Computed values

Compound	Symmetry	Theory	Calculated VBM–CBM gap [eV]
Hf3Si3N8	P31c	revPBE	2.48